| compound | symmetry | case | functional | result |
|---|---|---|---|---|
| Na4CsH5 | R-3m | - | PET-MAD-S 1.6 (machine-learned potential) | lowest optical phonon at the zone centre (negative if imaginary) 49.23 cm⁻¹ |
| Hf<sub>7</sub>AlC<sub>2</sub>N<sub>2</sub> | Pmm2 | +1.5% biaxial strain in the (001) plane | DFT-HSE06 | density of states within about 0.4 eV of the Fermi level 0.344 states/eV per atom |